Computed values

crystal & space group & case & theory & result \\
\hline
Pa$_{2}$ZrN$_{3}$ & P$\bar{3}$m1 & - & r2SCAN meta-GGA & volume 14.0 Å³ per atom \\
PbCd3Si2O9 & P21/c & Na on Cd's site & derived from HSE06, and from the study of a defect (r2SCAN, against HSE06's band edges) & distance of the dopant's acceptor level from the nearer band edge 0.98 eV \\
HfTi$_{2}$Ga & P$\bar{3}$m1 & - & r2SCAN meta-GGA & formation energy -0.30 eV per atom \\
GeSbTe$_{2}$I & P321 & - & r2SCAN+rVV10 & density 5.71 g/cm³; energy above competing phases 39 meV/atom; cohesive energy 2.81 eV/atom \\
Ba2LaCeTi2N6 & P21 & - & r2SCAN meta-GGA & shear modulus 41 GPa; Young's modulus 107 GPa \\
MgSi$_{4}$O$_{9}$ & P$\bar{1}$ & - & a search for surface states (r2SCAN) & calculated part of the gap that surface states fill 0.71 eV; calculated reach of filled surface states into the gap 0.43 eV; calculated reach of empty surface states into the gap 0.28 eV \\
Hf$_{2}$ZrAlN & Cmcm & (001) surface plane & r2SCAN meta-GGA & surface energy 2.04 J/m² \\
ScAl$_{2}$Te$_{4}$ & P6$_{3}$mc & (0001) surface plane & r2SCAN+rVV10 & surface energy 0.13 J/m² \\
CaO2 & C2/c & - & the study of doping limits (r2SCAN, against HSE06's band edges) & p-type doping limit above the valence-band top -0.64 eV \\
CsTi6Sb8 & P6/mmm & - & r2SCAN+rVV10 & density 5.97 g/cm³; energy above competing phases 27 meV/atom; cohesive energy 4.04 eV/atom; states at Fermi level 0.52 per eV per atom \\
SrIr$_{2}$ & P6$_{3}$/mmc & - & r2SCAN meta-GGA & surface energy of the lowest termination of the easiest face 1.15 J/m² \\
Li$_{6}$TlSn$_{8}$Br$_{24}$ & C2 & - & HSEsol & calculated least direct gap 1.81 eV; calculated band gap with spin-orbit coupling 1.79 eV; density 4.18 g/cm³; energy above competing phases 51 meV/atom \\